Simulation summary

| Formula | Symmetry | Case | Method | Remark | Eem for hole capture at q = -4 (vertical, if radiative) [eV] |
|---|---|---|---|---|---|
| monoclinic HfO2 | P21/c | interstitial W, net spin 1 μB at charge -3 and 0 μB at charge -4 | DFT-HSE06 | one charge is never the lowest (negative U); the host also self-traps holes; such energies were too low in their lab check | 4.52 |